crystal	symmetry	method	result
C18H20CuN2O10S2	P-1	r2SCAN+rVV10	separation of the two highest valence bands in the VBM spin channel 0.70 eV; energy offset to the valence-band maximum of the other spin channel 0.70 eV
MgFeScO4	Imma	r2SCAN+U	separation of the two highest valence bands in the VBM spin channel 0.00 eV
Na3Y2PuS6	C2/m	DFT (r2SCAN)	separation of the two highest valence bands in the VBM spin channel 0.09 eV; energy offset to the valence-band maximum of the other spin channel 1.49 eV
double perovskite La2CoRuO6	-	r2SCAN+U	separation of the two highest valence bands in the VBM spin channel 0.50 eV
TlAg2SrCl8	P2/m	r2SCAN+rVV10	separation of the two highest valence bands in the VBM spin channel 0.07 eV
CeEr3S6	P21/m	DFT (r2SCAN)	separation of the two highest valence bands in the VBM spin channel 0.00 eV; energy offset to the valence-band maximum of the other spin channel 0.84 eV
Rb2MnZr3O8	R3m	r2SCAN+U	separation of the two highest valence bands in the VBM spin channel 0.07 eV
ZnV2O4	P1	r2SCAN+U	separation of the two highest valence bands in the VBM spin channel 0.06 eV
RbHgFe2Br8	P-1	r2SCAN+U+rVV10	separation of the two highest valence bands in the VBM spin channel 0.00 eV
BaAgPuO5	C2/c	DFT (r2SCAN)	separation of the two highest valence bands in the VBM spin channel 0.14 eV
Ca2BiFeO6	C2/m	r2SCAN+U	separation of the two highest valence bands in the VBM spin channel 0.33 eV
CeInTe2	R-3m	r2SCAN+rVV10	separation of the two highest valence bands in the VBM spin channel 0.38 eV